Simulation summary

Crystal & Case & Method & Remark & Log10 of the rate constant of the reaction from the adsorbed state in s⁻¹ (250 °C) \\
\hline
amorphous SiO2 with 4.1 OH per nm² & reaction CF3COOH → O2CCF3* + H* (opening one of the surface's Si-O bonds), 1.45 nm² cell, gas at 10 Pa & transition-state theory on ωB97M-V//r2SCAN+rVV10 & r2SCAN+rVV10 missed its lab check on sticking probabilities; a lower path may exist; one patch of a glass that a learned potential made; the slab has a lower form; with estimated vibrations & -2.7 \\
a-Si$_3$N$_4$ with an areal density of 4.3 per nm² for NH$_2$ and 4.3 per nm² for NH & reaction [C2H3O2]* + HfCp2Me2 → Me* + [C2H3O2]Hf(C5H5)2Me (HfCp2Me2 = bis(cyclopentadienyl)dimethylhafnium) at a full inhibitor layer of acetic acid (bound by AcOH + NH2* → C2H3O2* + NH3; 4.3 per nm²), less one molecule per cell,, surface cell area 1.16 nm², p = 10 Pa & transition-state theory on HSE06-D3(BJ)//r2SCAN+rVV10 & not checked against measurements; its edge-sharing tetrahedra may be unusually reactive; one patch of a glass that a learned potential made; the slab has a lower form; with estimated vibrations & -10.1 \\